At the r²SCAN level, Sc3MgN (Cm) shows a N_3d(EF) of Sc in states/(eV·Sc atom) of 1.00 and a N_2p(EF) of N in states/(eV·N atom) of 0.051.
According to r2SCAN+rVV10, La2MgCoTe (P4/mmm) has a N_5d(EF) of La in states/(eV·La atom) of 0.62, a N_4f(EF) of La in states/(eV·La atom) of 0.099, a N_3d(EF) of Co in states/(eV·Co atom) of 0.24, a N_5s(EF) of Te in states/(eV·Te atom) of 0.011 and a N_5p(EF) of Te in states/(eV·Te atom) of 0.053.
According to r²SCAN, tetragonal PdCuSn (No. 107) has a N_4d(EF) of Pd in states/(eV·Pd atom) of 0.15, a N_3d(EF) of Cu in states/(eV·Cu atom) of 0.094, a N_5s(EF) of Sn in states/(eV·Sn atom) of 0.087 and a N_5p(EF) of Sn in states/(eV·Sn atom) of 0.37.
According to r²SCAN, hexagonal YAu3 (No. 194) has a N_4d(EF) of Y in states/(eV·Y atom) of 0.58 and a N_5d(EF) of Au in states/(eV·Au atom) of 0.080.